With DFT (PBEsol), we obtain for Ni4Co2AuIn3 in Pm (+0.75% biaxial strain in the (001) plane) a calculated band gap Eg of 0.0 eV.

With DFT (PBEsol), we obtain for ordered PbS0.25Te0.75 in R-3m (R3m order with 25% unlike pairs) a volume of 31 Å³/atom.

Calculations on NiSn8 in P-62m with vdW-DF2 yield a volume of 31 Å³/atom.

Calculations on VNbO5 in P4/nmm (-0.75% uniaxial strain along [100]) with PET-OMAD-S+D3(BJ) (machine-learned potential) yield a volume of 13 Å³/atom.